Simulation summary

Task: estimate the PBEsol ΔSCF on r2SCAN+rVV10 geometries result for a surface Ti atom (bonded to 6 Si, and to N of the adsorbate; 0.1 Å below the adsorbate-free surface's top heavy atom) beside intact adsorbed N2 on bare TiSi2 (001) substrate (C54 phase) (at a coverage of 0.64/nm²) (remark: its lab check passed, but had no case like this; the thin slab distorts; the surface is metastable, as it has a lower form; its calibration, in a metal, may not carry over; a bond of the surface opens).
Answer: Ti 2p3/2 binding energy (referenced to the Fermi level, calibrated to one measured line) 453.79 eV

Q: What does PBEsol ΔSCF on r2SCAN+rVV10 geometries give for a surface Ti atom (bonded to 5 N, and to O of the adsorbate; 0.1 Å below the adsorbate-free surface's top heavy atom) beside intact adsorbed SiMe3(OMe) on pristine TiN(100) (at a coverage of 0.86/nm²) (remark: its lab check passed, but had no case like this; its calibration, in a metal, may not carry over)?
A: The Ti 2p3/2 binding energy (referenced to the Fermi level, calibrated to one measured line) is 454.91 eV.